First-principles data

When ScZr$_{2}$N$_{2}$ [R$\bar{3}$m] is calculated with r2SCAN (remark: the magnetic order is undecided), the highest magnetic moment on any atom is 0.06 μB, the magnetisation μ$_{0M}$ is 0.07 T and the absolute value of the spin polarization at E$_{F}$ is 35 %.